DFT results

orthorhombic strontium gold antimonide SrAu3Sb in Cmcm, No. 63
functional: r2SCAN+rVV10
plasma frequency: 2.92 eV
rms Fermi velocity ⟨v_F²⟩^(1/2): 4.73 ×10⁵ m/s
ρ·λ: 29.3 ×10⁻¹⁶ Ω m²
ħω_p,min: 2.82 eV
plasma frequency along the direction where it is highest: 2.97 eV
ρλ product along the best axis: 25.7 ×10⁻¹⁶ Ω m²

trigonal tantalum niobium indium carbide Ta3NbIn2C2 in P3m1, No. 156
functional: DFT-r2SCAN
plasma frequency: 4.41 eV
rms Fermi velocity ⟨v_F²⟩^(1/2): 5.36 ×10⁵ m/s
ρ·λ: 14.9 ×10⁻¹⁶ Ω m²
ħω_p,min: 3.03 eV
plasma frequency along the direction where it is highest: 4.96 eV
ρλ product along the best axis: 12.2 ×10⁻¹⁶ Ω m²

cubic strontium nickel antimonide Sr3Ni4Sb4 in I-43m, No. 217
functional: DFT-r2SCAN
plasma frequency: 2.61 eV
rms Fermi velocity ⟨v_F²⟩^(1/2): 3.14 ×10⁵ m/s
ρ·λ: 24.6 ×10⁻¹⁶ Ω m²

orthorhombic intermetallic CaPtZn3 in Cmcm, No. 63
functional: DFT-r2SCAN
plasma frequency: 4.94 eV
rms Fermi velocity ⟨v_F²⟩^(1/2): 7.02 ×10⁵ m/s
ρ·λ: 15.5 ×10⁻¹⁶ Ω m²
ħω_p,min: 4.34 eV
plasma frequency along the direction where it is highest: 5.37 eV
ρλ product along the best axis: 12.9 ×10⁻¹⁶ Ω m²

tetragonal iron gallium germanide Fe15GaGe4 in P4/mmm, No. 123
functional: DFT-r2SCAN
plasma frequency: 4.21 eV
rms Fermi velocity ⟨v_F²⟩^(1/2): 4.69 ×10⁵ m/s
ρ·λ: 14.5 ×10⁻¹⁶ Ω m²
ħω_p,min: 3.86 eV
plasma frequency along the direction where it is highest: 4.37 eV
ρλ product along the best axis: 13.5 ×10⁻¹⁶ Ω m²

YCo2Ga in R-3m
functional: DFT-r2SCAN
plasma frequency: 4.50 eV
rms Fermi velocity ⟨v_F²⟩^(1/2): 5.29 ×10⁵ m/s
ρ·λ: 15.1 ×10⁻¹⁶ Ω m²
ħω_p,min: 3.49 eV
plasma frequency along the direction where it is highest: 4.92 eV
ρλ product along the best axis: 13.1 ×10⁻¹⁶ Ω m²

orthorhombic intermetallic SrNi6In6 in Immm, No. 71
functional: DFT-r2SCAN
plasma frequency: 3.51 eV
rms Fermi velocity ⟨v_F²⟩^(1/2): 3.82 ×10⁵ m/s
ρ·λ: 17.3 ×10⁻¹⁶ Ω m²
ħω_p,min: 2.55 eV
plasma frequency along the direction where it is highest: 4.79 eV
ρλ product along the best axis: 10.6 ×10⁻¹⁶ Ω m²

tetragonal barium zinc indium germanide Ba2Zn3InGe4 in P-4m2, No. 115
functional: DFT-r2SCAN
plasma frequency: 4.58 eV
rms Fermi velocity ⟨v_F²⟩^(1/2): 9.36 ×10⁵ m/s
ρ·λ: 25.8 ×10⁻¹⁶ Ω m²
ħω_p,min: 0.89 eV
plasma frequency along the direction where it is highest: 5.57 eV
ρλ product along the best axis: 17.7 ×10⁻¹⁶ Ω m²

Sr2Ca3Si4 in P21/c
functional: DFT-r2SCAN
plasma frequency: 1.46 eV
rms Fermi velocity ⟨v_F²⟩^(1/2): 1.72 ×10⁵ m/s
ρ·λ: 45.0 ×10⁻¹⁶ Ω m²
ħω_p,min: 1.14 eV
plasma frequency along the direction where it is highest: 1.68 eV
ρλ product along the best axis: 38.8 ×10⁻¹⁶ Ω m²

tetragonal intermetallic BaAu2Sn2 in I4/mmm, No. 139
functional: DFT-r2SCAN
plasma frequency: 5.77 eV
rms Fermi velocity ⟨v_F²⟩^(1/2): 8.96 ×10⁵ m/s
ρ·λ: 13.6 ×10⁻¹⁶ Ω m²
ħω_p,min: 4.02 eV
plasma frequency along the direction where it is highest: 6.47 eV
ρλ product along the best axis: 11.0 ×10⁻¹⁶ Ω m²

orthorhombic intermetallic MnIr3Ga2 in Cmmm, No. 65
functional: DFT-r2SCAN
plasma frequency: 3.59 eV
rms Fermi velocity ⟨v_F²⟩^(1/2): 5.41 ×10⁵ m/s
ρ·λ: 21.9 ×10⁻¹⁶ Ω m²
ħω_p,min: 2.52 eV
plasma frequency along the direction where it is highest: 4.07 eV
ρλ product along the best axis: 16.5 ×10⁻¹⁶ Ω m²

Sr3Ag3In8 in Immm
functional: DFT-r2SCAN
plasma frequency: 3.80 eV
rms Fermi velocity ⟨v_F²⟩^(1/2): 7.31 ×10⁵ m/s
ρ·λ: 25.5 ×10⁻¹⁶ Ω m²
ħω_p,min: 3.35 eV
plasma frequency along the direction where it is highest: 4.07 eV
ρλ product along the best axis: 21.5 ×10⁻¹⁶ Ω m²

orthorhombic tantalum iron carbide Ta4FeC2 in Cmcm, No. 63
functional: DFT-r2SCAN
plasma frequency: 3.14 eV
rms Fermi velocity ⟨v_F²⟩^(1/2): 3.46 ×10⁵ m/s
ρ·λ: 19.3 ×10⁻¹⁶ Ω m²
ħω_p,min: 2.62 eV
plasma frequency along the direction where it is highest: 3.66 eV
ρλ product along the best axis: 15.0 ×10⁻¹⁶ Ω m²

hexagonal tantalum manganese germanide TaMnGe in P-62m, No. 189
functional: DFT-r2SCAN
plasma frequency: 2.37 eV
rms Fermi velocity ⟨v_F²⟩^(1/2): 2.87 ×10⁵ m/s
ρ·λ: 26.5 ×10⁻¹⁶ Ω m²
ħω_p,min: 2.36 eV
plasma frequency along the direction where it is highest: 2.38 eV
ρλ product along the best axis: 26.0 ×10⁻¹⁶ Ω m²

monoclinic Tl2PuGeTe4 in P2/m, No. 10
functional: r2SCAN+rVV10
plasma frequency: 0.30 eV
rms Fermi velocity ⟨v_F²⟩^(1/2): 1.27 ×10⁵ m/s
ρ·λ: 824 ×10⁻¹⁶ Ω m²
ħω_p,min: 0.21 eV
plasma frequency along the direction where it is highest: 0.37 eV
ρλ product along the best axis: 633 ×10⁻¹⁶ Ω m²

trigonal intermetallic SrLaPt2Ga2 in P-3m1, No. 164
functional: DFT-r2SCAN
plasma frequency: 4.62 eV
rms Fermi velocity ⟨v_F²⟩^(1/2): 5.62 ×10⁵ m/s
ρ·λ: 14.2 ×10⁻¹⁶ Ω m²
ħω_p,min: 3.51 eV
plasma frequency along the direction where it is highest: 5.08 eV
ρλ product along the best axis: 12.6 ×10⁻¹⁶ Ω m²

La2AgIn8 in P4/mmm
functional: DFT-r2SCAN
plasma frequency: 4.51 eV
rms Fermi velocity ⟨v_F²⟩^(1/2): 7.16 ×10⁵ m/s
ρ·λ: 18.4 ×10⁻¹⁶ Ω m²
ħω_p,min: 3.58 eV
plasma frequency along the direction where it is highest: 4.91 eV
ρλ product along the best axis: 16.0 ×10⁻¹⁶ Ω m²

In2Se in P63/mmc
functional: r2SCAN+rVV10
plasma frequency: 3.40 eV
rms Fermi velocity ⟨v_F²⟩^(1/2): 6.25 ×10⁵ m/s
ρ·λ: 29.4 ×10⁻¹⁶ Ω m²
ħω_p,min: 3.30 eV
plasma frequency along the direction where it is highest: 3.57 eV
ρλ product along the best axis: 23.9 ×10⁻¹⁶ Ω m²

orthorhombic barium hafnium fluoride BaHf2F11 in Ibam, No. 72
functional: DFT-r2SCAN
plasma frequency: 0.42 eV
rms Fermi velocity ⟨v_F²⟩^(1/2): 0.34 ×10⁵ m/s
ρ·λ: 107 ×10⁻¹⁶ Ω m²
ħω_p,min: 0.24 eV
plasma frequency along the direction where it is highest: 0.58 eV
ρλ product along the best axis: 65.5 ×10⁻¹⁶ Ω m²

monoclinic scandium titanium telluride ScTiTe4 in P2/m, No. 10
functional: r2SCAN+rVV10
plasma frequency: 3.34 eV
rms Fermi velocity ⟨v_F²⟩^(1/2): 6.12 ×10⁵ m/s
ρ·λ: 28.6 ×10⁻¹⁶ Ω m²
ħω_p,min: 2.62 eV
plasma frequency along the direction where it is highest: 3.73 eV
ρλ product along the best axis: 22.9 ×10⁻¹⁶ Ω m²

rhombohedral calcium zirconium tantalum nitride Ca3ZrTa3N8 in R-3m, No. 166
functional: DFT-r2SCAN
plasma frequency: 3.12 eV
rms Fermi velocity ⟨v_F²⟩^(1/2): 5.67 ×10⁵ m/s
ρ·λ: 28.7 ×10⁻¹⁶ Ω m²
ħω_p,min: 2.88 eV
plasma frequency along the direction where it is highest: 3.24 eV
ρλ product along the best axis: 27.2 ×10⁻¹⁶ Ω m²

hexagonal intermetallic Zr3Co2CuAl3 in P-62m, No. 189
functional: DFT-r2SCAN
plasma frequency: 2.32 eV
rms Fermi velocity ⟨v_F²⟩^(1/2): 3.86 ×10⁵ m/s
ρ·λ: 37.4 ×10⁻¹⁶ Ω m²
ħω_p,min: 1.10 eV
plasma frequency along the direction where it is highest: 3.70 eV
ρλ product along the best axis: 15.7 ×10⁻¹⁶ Ω m²

orthorhombic intermetallic Ba4InSn3 in Pmm2, No. 25
functional: DFT-r2SCAN
plasma frequency: 1.75 eV
rms Fermi velocity ⟨v_F²⟩^(1/2): 3.48 ×10⁵ m/s
ρ·λ: 63.3 ×10⁻¹⁶ Ω m²
ħω_p,min: 0.30 eV
plasma frequency along the direction where it is highest: 2.21 eV
ρλ product along the best axis: 40.2 ×10⁻¹⁶ Ω m²

FePd9Ag2 in P4/mmm
functional: DFT-r2SCAN
plasma frequency: 5.26 eV
rms Fermi velocity ⟨v_F²⟩^(1/2): 4.27 ×10⁵ m/s
ρ·λ: 10.1 ×10⁻¹⁶ Ω m²
ħω_p,min: 5.14 eV
plasma frequency along the direction where it is highest: 5.32 eV
ρλ product along the best axis: 9.83 ×10⁻¹⁶ Ω m²